Formula  System  Functional  Remark  Shortest bond length Mg-O [Å]  Longest bond length Mg-O [Å]  Bond length Mg-O (to the adsorbate) [Å]
bare MgO(100) surface  surface Mg atom (bonded to 5 O, and to O of the adsorbate; 0.1 Å above the adsorbate-free surface's top heavy atom; one of 2 alike) beside reacted acetic acid (split into C2H3O2 (on Mg) and H (on O)), adsorbate coverage of 0.71 per nm²  r2SCAN+rVV10  other products may be lower  2.03  2.30  2.07